Calculated properties

| Crystal | Symmetry | Theory | Remark | Result |
|---|---|---|---|---|
| Al4P2S3 | #9 | r2SCAN | - | effective electron mass mn* in the direction of lowest mass 0.25 m0; electron effective mass in the heaviest direction 0.67 m0; conduction-band density of states effective mass 0.44 m0; vertical energy gap from the conduction band edge to the next band up 1.04 eV; closest approach in energy of the next band to the lowest conduction band in the vicinity of the CBM 0.96 eV; splitting between the spin-up and spin-down conduction band minima 0.00 eV |
| NaPb2SbS4 | Fmm2 | r2SCAN | - | effective electron mass mn* in the direction of lowest mass 0.23 m0; electron effective mass in the heaviest direction 2.54 m0; conduction-band density of states effective mass 0.56 m0; vertical energy gap from the conduction band edge to the next band up 0.38 eV; closest approach in energy of the next band to the lowest conduction band in the vicinity of the CBM 0.25 eV; hole effective mass in the lightest direction 0.18 m0 |
| BiLi5O5 | #12 | a calculation of effective masses (r²SCAN on HSE06's structure, without spin-orbit coupling) | - | effective electron mass mn* in the direction of lowest mass 0.52 m0; electron effective mass in the heaviest direction 0.81 m0; conduction-band density of states effective mass 0.59 m0; vertical energy gap from the conduction band edge to the next band up 3.14 eV; closest approach in energy of the next band to the lowest conduction band in the vicinity of the CBM 3.04 eV; splitting between the spin-up and spin-down conduction band minima 0.00 eV |
| O6PaRa2Y | #225 | r2SCAN | or more | effective electron mass mn* in the direction of lowest mass 50 m0; electron effective mass in the heaviest direction 50 m0 |